DFT results

LDA (VWN)+SOC run on Zr4PdHg in P4/mmm finished: density of states N(E) averaged over approximately EF ± 0.2 eV = 0.832 states/eV per atom
r2SCAN meta-GGA run on NbAlCo4 in F-43m finished: density of states N(E) averaged over approximately EF ± 0.2 eV = 1.169 states/eV per atom
DFT (PBEsol) run on AlVGe in P4/nmm finished: density of states N(E) averaged over approximately EF ± 0.2 eV = 0.719 states/eV per atom, arithmetic mean of the Voigt and Reuss shear moduli = 53.24 GPa, Young's modulus E in the Hill approximation = 140.6 GPa, elastic stiffness c11 = 166.0 GPa, elastic stiffness c12 = 123.3 GPa, elastic stiffness c13 = 75.71 GPa
HSE06 hybrid DFT run on WVPd4 in P4/mmm finished: density of states N(E) averaged over approximately EF ± 0.2 eV = 0.668 states/eV per atom
optB88-vdW run on BaPtSb2 in P2/m finished: density of states N(E) averaged over approximately EF ± 0.2 eV = 0.157 states/eV per atom, average vF = 5.241 10⁵ m/s
r2SCAN meta-GGA run on Pt7Sn in Fm-3m finished: density of states N(E) averaged over approximately EF ± 0.2 eV = 1.065 states/eV per atom
r2SCAN meta-GGA run on Y2Pd2Ge in Immm, on the lattice of La2Pd2Ge finished: density of states N(E) averaged over approximately EF ± 0.2 eV = 0.507 states/eV per atom, isotropically averaged Drude plasma energy = 3.194 eV, orientation-averaged ρλ product = 22.98 10⁻¹⁶ Ω m²
HISS run on Cs2HgBr in Cmcm (remark: doubtful) finished: density of states N(E) averaged over approximately EF ± 0.2 eV = 0.451 states/eV per atom
SG4 run on ScTiN2 in R-3m finished: density of states N(E) averaged over approximately EF ± 0.2 eV = 0.312 states/eV per atom, average vF = 5.993 10⁵ m/s, isotropically averaged Drude plasma energy = 5.814 eV, intraband plasma frequency ωp (E ∥ ab) = 5.798 eV, intraband plasma energy for polarisation parallel to the c axis = 5.847 eV, orientation-averaged ρλ product = 9.707 10⁻¹⁶ Ω m²
DFT-LDA run on Zr3C2 in P-3m1 finished: density of states N(E) averaged over approximately EF ± 0.2 eV = 0.469 states/eV per atom
r2SCAN meta-GGA run on ScPtSn in P6_3mc (remark: doubtful) finished: density of states N(E) averaged over approximately EF ± 0.2 eV = 0.645 states/eV per atom
TM run on VMoPtNi in Pmmm finished: density of states N(E) averaged over approximately EF ± 0.2 eV = 0.910 states/eV per atom, average vF = 3.132 10⁵ m/s
DFT (PBEsol) run on Heusler TiFe2Sn finished: density of states N(E) averaged over approximately EF ± 0.2 eV = 0.263 states/eV per atom, average vF = 1.540 10⁵ m/s
LAK run on La3AlO in P4/mmm finished: density of states N(E) averaged over approximately EF ± 0.2 eV = 0.908 states/eV per atom
r2SCAN+SOC run on YIr2B2 in Fddd finished: density of states N(E) averaged over approximately EF ± 0.2 eV = 0.423 states/eV per atom
DFT-LDA run on MgMnNi4Au2N2 in I4/mmm, -3% biaxial strain in the (100) plane, other dimensions held (remark: not the ground state) finished: density of states N(E) averaged over approximately EF ± 0.2 eV = 0.543 states/eV per atom, spin polarisation of the electronic states near the Fermi level = -7.26 %, maximum site-projected spin moment = 2.844 μ_B